DFT results

1. MgBe7O8 (P3m1), (10-12) surface: r2SCAN (remark: may be polar) surface energy 1.10 J/m2
2. tetragonal LiSr₂AlBi₂H₂ (P4̄m2), (101) face: r2SCAN (remark: may be polar) surface energy 0.60 J/m2
3. CuBe (Pm-3m), (211) surface: PBEsol surface energy 2.27 J/m2
4. SnGe4Se5 (Pnma), (001) surface: r²SCAN+rVV10 surface energy 0.34 J/m2
5. Ag3In8Ga (C2), (021) surface: PBEsol surface energy 0.65 J/m2
6. rhombohedral AgTe₄ (R3̄m), (011̄5) face: r²SCAN+rVV10 surface energy 0.40 J/m2
7. orthorhombic Cr₂BeSiB₂ (Amm2), (111) face, spin-unpolarized: r2SCAN surface energy 2.50 J/m2
8. trigonal AlGe₂Si₂As (P3m1), (011̄4) face: r2SCAN (remark: may be polar) surface energy 1.19 J/m2